DFT results

With DFT-r2SCAN, we obtain for MgAu₂Sb [P4/mmm] an unscreened plasma frequency of 5.83 eV, a square root of the mean-square Fermi velocity of 9.72 ×10⁵ m/s, a ρ0 × λ of 14.9 ×10⁻¹⁶ Ω m², a ħω_p,min of 3.57 eV, a largest principal value of ωp of 6.68 eV and a resistivity × MFP along the best axis of 11.6 ×10⁻¹⁶ Ω m². Calculations on MnPdCu₂ [Pmmn] with DFT-r2SCAN yield an unscreened plasma frequency of 6.21 eV, a square root of the mean-square Fermi velocity of 7.10 ×10⁵ m/s, a ρ0 × λ of 10.0 ×10⁻¹⁶ Ω m², a ħω_p,min of 5.85 eV, a largest principal value of ωp of 6.53 eV and a resistivity × MFP along the best axis of 9.13 ×10⁻¹⁶ Ω m². Calculations on V5Mo3 [Cmmm] with DFT-r2SCAN yield an unscreened plasma frequency of 6.62 eV, a square root of the mean-square Fermi velocity of 4.74 ×10⁵ m/s, a ρ0 × λ of 5.80 ×10⁻¹⁶ Ω m², a ħω_p,min of 6.37 eV, a largest principal value of ωp of 6.74 eV and a resistivity × MFP along the best axis of 5.38 ×10⁻¹⁶ Ω m². With DFT-r2SCAN, we obtain for Ba₂In₂Ge₂As [C2/m] an unscreened plasma frequency of 2.49 eV, a square root of the mean-square Fermi velocity of 5.44 ×10⁵ m/s, a ρ0 × λ of 46.7 ×10⁻¹⁶ Ω m², a ħω_p,min of 0.94 eV, a largest principal value of ωp of 3.20 eV and a resistivity × MFP along the best axis of 28.2 ×10⁻¹⁶ Ω m².